Computed values

Formula & System & Functional & Remark & Result \\
\hline
gaseous SiEt(OMe) & name: ethyl(methoxo)silicon & binary-encounter-Bethe (BEB) theory on G0W0 levels//ωB97X-D3(BJ) & this method missed its lab check & total electron ionization (EI) cross-section maximum 14.6 Å² \\
gaseous NiH(iPr-amd) & name: (N,N'-diisopropylacetamidinato)hydridonickel & binary-encounter-Bethe (BEB) theory on G0W0 levels//ωB97X-D3(BJ) & not checked against measurements & total electron ionization (EI) cross-section maximum 29.7 Å²; position of the maximum in the electron ionisation cross-section 82 eV \\